Relaxed structures from a DFT study of the gas-phase oxidative addition Rh(EtCp) + PH3 → RhH(EtCp)(PH2)

They can include metastable forms and fragments. Learned potentials proposed many of the starting structures.

A free molecule (7 C, 12 H, 1 P and 1 Rh atoms, singlet), relaxed in ωB97X-D3(BJ):
21
pbc="F F F"
Rh 0.484 1.089 -0.811
C -1.301 -0.568 1.928
H -1.376 0.518 1.763
H -1.513 -0.781 2.987
H -2.086 -1.056 1.329
C 0.09 -1.068 1.546
H 0.158 -2.157 1.723
H 0.85 -0.601 2.193
C 0.472 -0.811 0.115
C -0.385 -0.942 -1.05
H -1.456 -1.137 -1.032
C 0.397 -0.699 -2.193
H 0.039 -0.667 -3.221
C 1.766 -0.483 -1.773
H 2.606 -0.27 -2.433
C 1.818 -0.603 -0.371
H 2.702 -0.495 0.256
H 1.124 2.079 0.218
P -0.978 2.663 -0.7
H -2.363 2.404 -0.836
H -1.05 3.584 0.363

The reactants' complex (7 C, 12 H, 1 P and 1 Rh atoms, triplet), relaxed in ωB97X-D3(BJ):
21
pbc="F F F"
Rh 1.071 -0.628 -0.28
C -2.531 -0.672 -0.841
H -2.648 -1.583 -0.234
H -3.499 -0.466 -1.325
H -1.789 -0.889 -1.627
C -2.076 0.513 0.011
H -1.997 1.415 -0.617
H -2.846 0.735 0.773
C -0.758 0.299 0.706
C -0.354 -0.869 1.437
H -0.956 -1.763 1.598
C 0.941 -0.621 1.993
H 1.512 -1.308 2.618
C 1.346 0.687 1.604
H 2.284 1.173 1.872
C 0.299 1.251 0.812
H 0.292 2.248 0.37
P 2.567 -0.05 -1.856
H 3.162 1.223 -1.716
H 2.218 0.077 -3.222
H 3.763 -0.773 -2.077

An intermediate (7 C, 12 H, 1 P and 1 Rh atoms, triplet), relaxed in ωB97X-D3(BJ):
21
pbc="F F F"
Rh 0.653 0.646 -0.719
C -0.461 -2.688 0.075
H 0.346 -2.793 0.817
H -0.942 -3.673 -0.038
H 0.006 -2.421 -0.887
C -1.474 -1.624 0.497
H -2.279 -1.558 -0.252
H -1.956 -1.928 1.443
C -0.878 -0.253 0.679
C 0.299 0.074 1.436
H 0.927 -0.631 1.979
C 0.463 1.493 1.414
H 1.264 2.049 1.9
C -0.582 2.049 0.628
H -0.738 3.107 0.421
C -1.412 0.973 0.182
H -2.311 1.066 -0.428
P 1.679 1.533 -2.529
H 2.406 2.737 -2.38
H 2.727 0.815 -3.158
H 2.263 1.026 -1.081
